DFT results

crystal  symmetry  system  functional  remark  theoretical E_gap [eV]  experiment
monoclinic ordered Ba1.5Sr1.25Ca0.25Mg  No. 12  -  vdW-DF-cx  -  0.0  -
HgP2  Pna21  (100) surface, 4.9 Å film  DFT (LDA)  -  1.4  -
tetragonal ZrNbSn  No. 139  -  OFR2  -  0.0  -
NbSeI  F-43m  (110) surface, 9.4 Å film  DFT-PBEsol  -  0.0  -
rhombohedral Mo2Ru5  No. 166  -  r2SCAN+D3(BJ)-ATM+SOC  -  0.0  -
Ca2LaIr  Pnma  (001) surface, 9.8 Å film  HSE12s  -  0.0  -
CsAu2P  Cmcm  (110) surface, 8.7 Å film  hybrid DFT (HSE06)  -  1.3  -
tetragonal Mn4CoAl5(110)  No. 123  5.8 Å film  PBEsol+DMFT  -  0.0  -
hexagonal Pd6Sb2P(10-10)  No. 189  12.0 Å film  hybrid DFT (HSE06)  -  0.0  -
rhombohedral Co4Pd(10-11)  No. 166  6.6 Å film  DFT-PBEsol  -  0.0  -
Rb2Ni3S4  Fmmm  -  HISS  -  2.8  -
hexagonal SrPdIn(10-10)  No. 189  19.6 Å film  GAM  -  0.0  -
1T-PdSe2  P-3m1  -  HISS  -  0.0  PdSe2 (orthorhombic, Pbca): band gap = 0.4 eV (polycrystal, thermal gap, p-type)
Heusler ScPd2Al(110)  -  8.9 Å film  hybrid DFT (HSE06)  -  0.0  -
cubic PdNiSb(110)  No. 216  4.1 Å film  hybrid DFT (HSE06)  -  0.0  -
orthorhombic Pd4Ag3  No. 71  -  DFT (LDA)  -  0.0  -
cubic HfPdAgIn(110)  No. 216  7.0 Å film  DFT-PBEsol  -  0.0  -
monoclinic Mg2Hg2PbGe3As8  No. 5  -  hybrid DFT (HSE06)  -  0.3  -
orthorhombic ScZrTiNbC4  No. 74  -  r2SCAN+rVV10  -  0.0  -
tetragonal SrTaNO2  No. 108  -  hybrid DFT (HSE06)  -  2.8  SrTaNO2 (I4/mcm): optical gap = 2.1 eV (powder, diffuse reflectance onset)
cubic Ti3Ga(111)  No. 221  13.7 Å film  SG4  -  0.0  -
trigonal V4Cr2Mn3(0001)  No. 164  14.9 Å film  HSEsol  -  0.0  -
orthorhombic CdSnAsP  No. 24  -  DFT (r2SCAN)  -  0.0  -
orthorhombic TiV5(100)  No. 65  8.6 Å film  DFT (LDA)  -  0.0  -
hexagonal GdPtP  No. 187  -  PBEsol+SOC  -  0.0  -
PdGaF6  P-1  -  hybrid DFT (HSE06)  -  0.0  -
trigonal Ca3Mg6SbP2As3  No. 157  -  DFT-PBEsol  -  1.1  -
cubic MgAgCuIn(110)  No. 216  9.2 Å film  hybrid DFT (HSE06)  -  0.0  -
rhombohedral Co3Ga2Al2(0001)  No. 166  19.2 Å film  HISS  -  0.0  -
monoclinic Sc4Te4Se  No. 12  -  hybrid DFT (HSE06)  -  0.0  -
cubic Cs2NaTiBr6(110)  No. 225  15.4 Å film  DFT (r2SCAN)  doubtful  0.3  -
triclinic ordered MgPbSe1.5Te0.5(010)  No. 1  4.2 Å film  HISS+SOC  -  2.6  -